gas-phase reaction SbMe2(nPr) → SbMe2 + nPr by ωB97M-V//PBE0-D3(BJ) => bond strength as the dissociation enthalpy at T = 298 K 235.1 kJ mol⁻¹, ΔG (298 K, 1 bar) 181 kJ mol⁻¹, ΔG (500 K, 1 bar) 142 kJ mol⁻¹, ΔG (700 K, 1 bar) 104 kJ mol⁻¹
bare, unpassivated (110) RuAl, intact adsorbed Ta(NMe2)5, coverage 1.00 per nm² by r²SCAN on r²SCAN+rVV10 geometries (remark: at best metastable, as a reacted form is lower) => work function after adsorption 3.15 eV
Si(001)-2×1 with all other surface sites capped by H, band of the antisymmetric Si-H stretch of SiH3 bonded to Si (one mode per cell) at the reacting site after the step Si2H6(g) → SiH3* + SiH3* (at neighbouring atoms of two dimers in one row (bare Si and bare Ge)), 2.4 nm² cell by r²SCAN+rVV10 (remark: the product may have lower forms) => harmonic wavenumber 2210 cm⁻¹, Morse estimate of the anharmonic vibrational wave number 2133 cm⁻¹, harmonic band position after H → D exchange 1597 cm⁻¹
ZrRuP (Pnma), r2SCAN structure, axes b < a < c by LAK + Boltzmann transport with a constant mean free path (remark: the same calculation in r2SCAN missed its lab check) => ordinary low-field Hall coefficient RH for B ∥ a at 295 K (negative for electrons) -1.05 ×10⁻¹⁰ m³/C, ordinary low-field Hall coefficient RH for B ∥ b at 295 K (negative for electrons) 0.533 ×10⁻¹⁰ m³/C, ordinary weak-field Hall coefficient at 295 K with the field along the c axis (negative for electron-like carriers) -0.131 ×10⁻¹⁰ m³/C, direction-averaged ordinary low-field Hall coefficient RH at 295 K (negative for electrons) -0.215 ×10⁻¹⁰ m³/C
solid-to-gas transition of Ta₂Br₁₀, molecular crystal, space group C2/m, 3 formula units per primitive cell by r²SCAN-D4//rev-vdW-DF2 (remark: the same calculation in rev-vdW-DF2 missed its lab check on differences between like compounds) => magnitude of the static lattice energy (vibrations neglected) 114.7 kJ mol⁻¹, Δ_subH at 298 K 109.7 kJ mol⁻¹, D4 dispersion correction to the static sublimation energy 74.3 kJ mol⁻¹
the gas-phase dissociative electron attachment e⁻ + Zr(vinyl)(OMe)3 → Zr(OMe)3⁻ + C2H3 by r²SCAN-D4//ωB97X-D3(BJ) (remark: not checked against measurements) => thermochemical onset at 0 K 3.01 eV
β-Si₃N₄(0001) with mixed NH₂ (6.0 per nm²) and NH (6.0 per nm²) termination, reaction N-WF5* + NH3 → N-WF4(NH2)* + HF (co-reactant's ligand exchange; following N-H* + WF6 → N-WF5* + HF; the grafted W is bonded to one N of the surface; one surface proton has also moved), 1.50 nm² cell by RPBE//r²SCAN+rVV10 (remark: not checked against measurements) => adsorption energy before reaction (negative if bound) 0.07 eV, reaction energy from separated reactants to separated products 0.85 eV, E_rxn at the most stable site found (separated products vs. separated reactants) 0.95 eV, ΔE_rxn from the separated reactants to the adsorbed products, prior to desorption 0.63 eV, desorption energy of the gas-phase product 0.21 eV
Ta (Im-3m), jump of one solute Zn atom into a neighboring Ta vacancy, 2.86 Å jump with fractional vector 0.5, 0.5, 0.5 by PBEsol + a wind-force scattering model (remark: the same calculation in r2SCAN missed its lab check; its sign is often wrong in transition metals) => wind effective valence times resistivity, K, with the current parallel to the atomic jump (negative sign for a wind force along the electron flow) 66 μΩ cm
(101) surface of α-cristobalite SiO₂ with 4.9 fluorine atoms per square nanometer, etch step (*O)2SiF2 + H2O(g) → (*O)SiF2(OH) + *OH (H2O breaking the Si-O back bond; once the site has reacted with 1 HF), 1.63 nm² cell by r²SCAN+rVV10 => calculated Eg of the thin slab before reaction, surface states included 6.99 eV, calculated thin-slab band gap including surface states at the transition state 6.80 eV, calculated post-reaction thin-slab bandgap (products adsorbed, surface states included) 6.75 eV
GaAs, molybdenum dopant on a gallium site, charge -1, no free-carrier scattering, 1e20 defects/cm³ by HSE06 (partly with r²SCAN force constants) + T-matrix and Boltzmann transport (remark: the same calculation in r2SCAN missed its lab check on dopants that give free carriers; the defect's scattering is probably a little low; the change in the bonds probably reaches beyond the atoms calculated; from a small supercell, whose images affect the defect strongly) => κL (300 K, defect IFC perturbation only) 38.9 W/(m K)
0.25 ML O(fcc)/Ir(111)-(2×2), I atom (bonded to 3 Ir of the surface; accepting an H bond from O) of reacted HI (split into I (on Ir) and H (on O)), coverage 0.98 per nm² by PBEsol ΔSCF on r²SCAN+rVV10 geometries (remark: its lab check passed, but had no case like this; other products may be lower) => binding energy of the I 3d5/2 photoemission line (zero at the Fermi level, calibrated using one measured line) 619.80 eV
MoCl₄ adsorbed on Mo(110) with an B precoverage of 23.2 nm⁻², 1.12 nm² cell by rev-vdW-DF2 (remark: this method missed its lab check on clean surfaces; an adsorbed state may be short-lived) => adsorption energy E_ads (negative = bound) -3.87 eV
amorphous carbon hydrogenated to 36 at.% H (model composition C₉₆H₅₄), reaction C=C + HF → C(F)-CH of one molecule with one C=C bond, mean over 3 typical bonds by PBE0-D3(BJ) on r²SCAN+rVV10 geometries (remark: barely checked against measurements; the glass is a bond-switching model; probably about 0.2 eV too low, to judge by coupled cluster on molecules) => saddle-point energy (isolated molecule + pristine glass taken as zero) 2.04 eV, Ea (from the molecule's lowest state next to the bond) 1.91 eV
interstitial H in amorphous In-Zn oxide (In:Zn = 1:5), mean over sites, Fermi level at the conduction band minimum, against ½H2 by DFT-r2SCAN (remark: a learned potential made the glass; not checked against measurements; some of its traps are shallow in r2SCAN, and may ionise in a larger cell) => energy of formation for charge state -1 1.02 eV
V_O containing one H in amorphous In_5Ga_1Zn_6O_x by HISS (remark: a learned potential made the glass; not checked against measurements; in r2SCAN it would probably ionise first at some sites) => standard deviation over sites of the lowest single-hop barrier, charge +1, from H on metal to a hydroxyl 0.38 eV, standard deviation of the easiest single hop's barrier height over sites, for H hopping from metal to metal in charge state +1 0.44 eV
Nb adatom on the Al termination of DO22 Al₃Nb(101), ideal cut, lowest-energy termination by DFT-PBEsol (remark: the same calculation in r2SCAN missed its lab check on pure metals' adatoms; its lowest form is Nb on Al's site plus Al adatom; this ideal face wouldn't be stable in equilibrium) => Em∥, migration barrier in the [010] direction 1.68 eV, Ea of diffusion ∥ [010], formation energy included, stoichiometric crystal at 300 °C 2.58 eV, migration energy barrier Em along [010] with respect to the path's lowest metastable configuration 0.87 eV, TS energy along [010] relative to the unreconstructed defect 0.72 eV